Simulation summary

With r2SCAN+rVV10, we obtain for the band of the Hf-N stretch of NH bonded to Hf and Si (mixed with the skeletal bend at Si bonded to N and three Si; one mode per cell) at the reacting site after the step N-H* + HfCl4 → N-HfCl3* + HCl on dimerized Si(100)-(2×1) slab with one Si–NH2 and one Si–H bond per dimer (all Si–NH2 on the same side of the row) (1.2 nm² cell) (remark: the product may have lower forms) an average length of the stretching bonds of 2.000 angstrom, an axial component of the bond's Cartesian interatomic force constant of 17.6 eV/Å² and a share of the assigned vibration in the band of 51 %.
Calculations on the band of the O-H stretch of hydrogen-bonded OH bonded to Si (the higher in wavenumber of 2 such; one mode per cell) at the reacting site after the step O-H* + SiMe2(NMe2)2 → O-SiMe2(NMe2)* + HNMe2 on α-cristobalite SiO2(101) with a single-silanol density of 4.9 nm⁻² (1.6 nm² cell) with DFT (PBEsol) (remark: the product may have lower forms) yield an average length of the stretching bonds of 0.997 angstrom.